- LiHgTiNbO6 in Pc, no. 7: HSE06 hybrid DFT atomic volume 11.3 A^3/atom
- Ba3PbTe4 in Cmcm, no. 63, temperature: 600, bands: hse06, doping: 21: Boltzmann transport at a constant relaxation time (r²SCAN's bands fitted to HSE06's, with spin-orbit coupling) n-type Seebeck coefficient S (CRTA, n = 10²¹ cm⁻³, T = 600 K) -28 uV/K, conductivity effective mass m*c at 600 K for an electron concentration of 10²¹ cm⁻³ 0.37 m_0, complexity factor Nv*K* for n-type doping of 10²¹ carriers/cm³ at 600 K 1.4, peak thermoelectric power factor (PF) for electrons at 600 K with a constant relaxation time of 10 fs 54.2 μW/(cm K²), (S²σ)_max for electron doping along the highest-PF axis (CRTA, τ = 10 fs, T = 600 K) 160.5 μW/(cm K²), n-type power factor anisotropy at 600 K (best-axis peak over worst-axis value at the same doping) 133.6
- PtVO4 in Pc, no. 7: r²SCAN+U atomic volume 10.2 A^3/atom
- CaSb2Te4 in R-3m, no. 166: r²SCAN+rVV10 highest principal lattice thermal conductivity (LTC) at 300 K from an r2SCAN phonon BTE calculation 2.69 W/(m·K)
- Sr4TlPb3 in Im-3m, no. 229: r²SCAN, from the optical spectrum free-carrier plasma frequency ωp 5.60 eV
- Sb8O8BrCl3F4 in P1, no. 1: Meep, on r²SCAN+rVV10 with the gap of HSE06 wire-grid extinction ratio (ER) at λ = 193 nm 50.4 dB
- Mo8O15N in P1: r2SCAN meta-GGA shear modulus 130 GPa, elastic modulus (E) 336 GPa
- LiGaAl2GeAs4 in R3m, temperature: 300: Boltzmann equation in PET-MAD, on a structure that the potential relaxed and DFT didn't off-diagonal fraction κOD/κL at 300 K (phonon Boltzmann transport, MLFF) 0.59 %, Γ_4ph/Γ_total of heat-carrying modes (300 K, BTE, ML potential) 12.1 %, phonon mean free path at 50% cumulative lattice thermal conductivity at 300 K (BTE, machine-learning potential) 74.2 nm, κL along a at 300 K (MLIP, BTE) 18.88 W/(m·K), b-axis lattice thermal conductivity at 300 K (machine-learned interatomic potential, phonon BTE) 18.88 W/(m·K), κL,c(300 K) from MLIP + phonon BTE 3.47 W/(m·K)